{"compound": "Ba2ZrSnO6", "space_group": "P4/mmm", "system": "uniaxially strained by +3% along [001], zero transverse strain", "method": "LDA", "remark": "doubtful", "hole mass (harmonic mean over directions) [m_e]": 1.366}